Ti5Si3 (pentatitanium trisilicide) [P6_3/mcm, No. 193], one C atom captured by the Ti monovacancy, most stable of the nonequivalent Ti vacancy sites, C neighboring 5 Ti; RPBE on rescaled r2SCAN geometries (remark: not checked against measurements; includes the vacancy's move to another kind of site; a site further from the vacancy may bind it more); binding energy of interstitial carbon to the vacancy excluding ZPE (positive for attraction) -1.39 eV; C–vacancy binding energy (relative to interstitial C, positive for attraction, with r2SCAN ZPE correction) -1.38 eV
amorphous indium gallium zinc oxide with an atomic ratio of In:Ga:Zn = 1:4:1, O atom (of a hydroxyl; neighbours Zn at 2.01 Å (which has 4 O), Ga at 2.01 Å (5 O); H at 0.966 Å; 0.97 Å from the defect) at interstitial H (charge +1; as a hydroxyl; nearest metals Ga at 2.4 Å, Ga at 2.4 Å, Zn at 2.4 Å, Ga at 2.8 Å and Zn at 3.1 Å); LAK ΔSCF on r2SCAN geometries (remark: a learned potential made the glass; without the cell's charged background, about 0.2 eV higher per unit of positive charge); O 1s chemical shift in binding energy, referenced to the average of all O sites in the defect-free film 1.74 eV
reaction Ni(dmap)2* → Ni(CH3N(CH3)CH2C(CH3)O)(dmap)* + H* on Al/Ni-terminated NiAl(110) precovered with 2.4 CH3 per nm², 1.64 nm² cell, dmap: 1-dimethylamino-2-propoxide; harmonic transition-state theory on RPBE//rev-vdW-DF2 (remark: may be too fast, as any rise to the separated fragments isn't counted; the reactant is unbound in this method, so this means little); log10(kf/s⁻¹) at 200 °C -2.7; log10(kf/s⁻¹) at 300 °C 0.0; log10(kf/s⁻¹) at 400 °C 2.0
intermediate in the aqueous cleavage of the Si-O bond of Si(OH)3-OC(O)CH3 (a cluster model of deposited SiO2) by F⁻, 3 further explicit waters, etchant at 1 mol/L, associative path; at this point: adduct; B3LYP-D4/C-PCM; Si–O distance to the leaving group 1.941 Å; length of the new Si-F bond 1.679 Å; angle subtended at the central atom by the added group and the leaving group 176 deg
pristine GaAs(110), Cl atom (bonded to Ga of the surface) of reacted Si2Cl6 (split into Cl5Si2 (on As) and Cl (on Ga)), adsorption density 0.74 nm⁻²; r2SCAN ΔSCF on r2SCAN+rVV10 geometries (remark: its lab check passed, but had no case like this; other products may be lower); Cl 2p3/2 binding energy (referenced to the vacuum level of the adsorbate-free surface, calibrated to one measured line) 202.92 eV
dissociation step *CH3C → *CH3 + *C on the Al-terminated (10-11) facet of Ni2Al3; optB88-vdW//rev-vdW-DF2 (remark: not checked against measurements); reaction energy E_rxn, non-interacting separate adsorbates -0.12 eV
the aqueous cleavage of the Ti-N bond of Ti(OH)3-NHTi(OH)3 (a cluster model of the oxidised surface of a nitride of Ti) by acetic acid, 3 further explicit waters, etchant at 1 mol/L, a path on which the metal first binds the new group; ωB97M-V/SMD//B3LYP-D4 (remark: this method missed its lab check; the change with temperature is unreliable; the metal has fewer neighbors than in many solids, so may react far more easily than its film; the metal may hold too few waters; ωB97M-V's barriers on metals are below measured ones; forms with a further bridge, which can be much lower, were left out); ΔG‡ at 80 °C (maximum rise in G from the reactants or any prior minimum) 26.8 kJ/mol; log10 of the Eyring rate constant per bond (s⁻¹) at 80 °C and 1 M etchant 8.9
GaAl3P4 [P-43m], F on P's site, an ordered alloy; DD-RSH-CAM (remark: a charge may not be stable); (0/-2) transition level above the valence band 2.41 eV; (0/-2) transition level below the conduction band 0.05 eV
bare Mo(110), one impact of a neutral 50 eV Ar atom, incident along the normal, aimed at a point 0.1 Å from the middle of the widest gap between the top atoms, on a line that passes 1.56 Å from Mo at the top and 1.72 Å from Mo at the top, slab at 0 K, at the moment of the greatest force on the projectile; r2SCAN molecular dynamics (remark: one trajectory, not a mean); F_net on the projectile 71.4 eV/Å; rNN(projectile–Mo) 1.47 Å; projectile depth coordinate measured from the host's highest atom (positive into the solid) 0.89 Å; projectile KE 3.46 eV
aqueous cleavage of the Si-O bond of Si(OH)2F-OH by F⁻ with NH4⁺, associative mechanism, 3 additional explicit waters, preformed etchant complex at 1 mol/L; PBE0-D3(BJ)/SMD//B3LYP-D4 (remark: this method missed its lab check; a structure keeps a stray imaginary mode); Gibbs free energy of the second intermediate (adduct) relative to the separated reactants at 25 °C 43.6 kJ/mol
rupture of the Si–N linkage of Si(NH2)2(OH)-N(SiH3)2, a molecular model of silicon nitride, by F⁻ together with NH4⁺ in aqueous medium, associative mechanism, 3 additional explicit waters, preformed etchant complex at 1 mol/L; B3LYP-D4/C-PCM (remark: this method missed its lab check; probably overstates the barrier, as another protonated group would leave first; ωB97M-V's Si-N barriers are far below those from measured etch rates); free energy rise between the two structures that determine the ωB97M-V barrier (25 °C) 68.8 kJ/mol
amorphous SiO2 with 4.1 OH per nm², band of the N-C stretch of CH2 bonded to C and N (mixed with the N-C stretch of CH3 bonded to N; the highest in wavenumber of 3 such; one mode per cell) at the reacting site before the step O-H* + O-Hf(NEtMe)3* → (O)2Hf(NEtMe)2* + HNEtMe (earlier: Hf(NEtMe)4 binds at O-H and loses NEtMe as HNEtMe), 1.5 nm² cell; r2SCAN+rVV10 (remark: not checked against measurements; one small patch, and a learned potential made the glass); infrared intensity per cell for polarization perpendicular to the surface 3.8 km/mol
polar orthorhombic (Pca21) Hf0.5Zr0.5O2 with Al on 3.12% of the cation sites and H on 1.56% of the anion sites, stress-free, one quasi-random Zr16Hf15AlO63H cell, uniform polarization reversal through the tetragonal structure; DFT (LDA) (remark: not checked against measurements); switching barrier Eb 51.1 meV per formula unit; ΔE between final and initial polarization states, E_final − E_initial, with dopants kept on their original sites 15.1 meV per formula unit; spontaneous polarisation along c, taken as half the switched charge 54.9 μC/cm2
cubic yttrium oxide [Ia-3, No. 206], vacancy-germanium pair (V_O–Ge_Y), charge -3, on the Y site with 6 O at 2.25 to 2.33 Å, atom: O with 1 Ge at 1.94 Å and 3 Y at 2.20 to 2.30 Å, 1.9 Å from the defect; DFT (r2SCAN); ground-state q_Bader(O) -1.38 e; O Bader charge variation ΔQ with respect to the perfect lattice 0.09 e
hydroxylated hexagonal La2O3(0001) with a surface OH concentration of 10.0 × 10¹⁴ cm⁻², surface O atom (bonded to 3 La, and to Zr of the adsorbate; 0.1 Å below the adsorbate-free surface's top heavy atom) beside the adsorbed product of the step O-H* + O-Zr(C5H5)(NMe2)2* → (O)2Zr(C5H5)(NMe2)* + HNMe2 (earlier: ZrCp(NMe2)3 binds at O-H and loses NMe2 as HNMe2), adsorption density 0.83 nm⁻²; r2SCAN on r2SCAN+rVV10 geometries (remark: one of several forms of this termination; the surface is metastable, as it has a lower form; the product may have lower forms); ground-state partial charge on O from Bader analysis -1.29 e
conversion of cyclo[CH(SiI3)CHCHCHCH](ads) to Cp(ads) and SiI3(ads) on HfSi(210) terminated by silicon (cell setting b < c < a); rev-vdW-DF2 (remark: this method missed its lab check; it probably has a faster way to split; further bonds break past the saddle); intrinsic activation energy of the surface step, from the adsorbed reactant 0.42 eV; ETS relative to the gas-phase reactant -2.21 eV